Calculated properties

MnV$_{2}$O$_{6}$ (C2/c) / r2SCAN+U / density: 3.32 g/cm³ / energy above competing phases: -17 meV/atom
SrCu$_{7}$W$_{8}$O$_{32}$ (C2) / r2SCAN+U (remark: the magnetic order is undecided) / largest atomic moment: 0.76 μB / magnetisation: 0.02 T / lead of parallel spins over the best other order: -4 meV per magnetic atom
Sc$_{3}$WRu$_{4}$ (R$\bar{3}$m) / r²SCAN / density: 9.47 g/cm³ / energy above competing phases: -22 meV/atom / cohesive energy: 6.20 eV/atom / states at Fermi level: 0.28 per eV per atom
SrBeI$_{4}$ (I4$_{1}$/amd) / HSE06 / calculated band gap: 4.67 eV
Zn3BeO4 (I-42m) / r²SCAN / electronic permittivity by r2SCAN: 3.89
PbBiAlTiO6 (P42/m, tetragonal) / PBEsol / formation energy: -2.26 eV per atom
NaBr (F$\bar{4}$3m), (110)-oriented surface / r2SCAN+rVV10 / ionization potential: 6.90 eV
Al$_{4}$Sb$_{3}$As (I$\bar{4}$2m) / r2SCAN+rVV10 / volume: 27.4 Å³ per atom
Cs2RbCuWTeS4 (P21/m) / PBEsol / mean surface energy of the equilibrium shape: 0.12 J/m² / share of the equilibrium shape on its main form of face: 30 % / elongation of the equilibrium shape: 1.02
Bi$_{2}$Cu$_{4}$O$_{5}$ (C2) / r²SCAN / volume: 14.3 Å³ per atom
In$_{2}$Se (P$\bar{3}$m1) / r2SCAN+rVV10 / shear modulus: 18 GPa / Young's modulus: 47 GPa
HfNH (Pnma), substitutional carbon impurity at the nitrogen site (C$_{\mathrm{N}}$) / r2SCAN, against HSE06's band edges / defect's donor level, below the conduction-band bottom: 0.32 eV / defect's acceptor level, above the valence-band top: 1.55 eV / defect's deepest level, from the nearer band edge: 0.32 eV